HfSn2PtS8 (P3m1), neutral point defect V_Sn (site 1 of 2), 36-atom cell, from the pure elements
functional: HSE
remark: doubtful: it includes the strain energy of another functional's geometry
ΔEf: 3.18 eV